Simulation summary

The (100) surface of BaYNO [Pca21] (7.1 Å film) was studied in HISS, where its conduction band minimum below the vacuum level equals 1.2 eV.
Within DFT-PBEsol, the (10-10) surface of Ca2Pd [P-62m] (13.6 Å film) is found to have a density of states within about 0.2 eV of the Fermi energy of 0.461 states/eV per atom.
Within TM, As-site Sb (Sb_{As}) (next to 3 Hf and 3 Y) in Y5Hf3As8 [R-3m, no. 166] (1 of 16 replaced) is found to have a density of states within about 0.4 eV of the Fermi energy of 0.320 states/eV per atom.
A neutral Zn vacancy (next to 4 Te) in Hg2Zn2STe3 [Cm] (32-atom cell, from the pure elements) was studied in optB88-vdW (remark: doubtful: it includes the strain energy of another functional's geometry), where its defect formation enthalpy ΔHf equals 1.5 eV.